Calculated properties

1. H-terminated Si(110), reaction BH3(g) + H* → BH2* + H2(g) (exchange with a surface group; the two bonds swap partners) at a surface Si atom, 1.25 nm² cell: rev-vdW-DF2//r2SCAN+rVV10 (remark: not checked against measurements) adsorption energy before reaction (negative if bound) -0.78 eV, reaction energy (from the separated reactants to the separated products) 0.01 eV, reaction energy (from the separated reactants to the adsorbed products, before desorption) -0.04 eV, desorption energy of the gaseous product 0.05 eV